DFT results

Task: estimate the r2SCAN result for B2 PtSc(110) (slab thickness = 6.9 Å).
Answer: density of states within about 0.2 eV of the Fermi level 0.651 states/eV per atom

Task: estimate the r2SCAN+D3(BJ)-ATM result for GaPdY2(110) [Fm-3m, cubic] (slab thickness = 5.0 Å).
Answer: density of states within about 0.2 eV of the Fermi level 0.937 states/eV per atom